metathesis reaction W(CH3)6 + Si2H6 → WH(CH3)5 + CH3SiH2SiH3 in the gas phase; PBE0-D3(BJ)//ωB97X-D3(BJ) (remark: not checked against measurements); ΔH‡ (298 K, singlet path, vs. separated reactants) 46.9 kJ mol⁻¹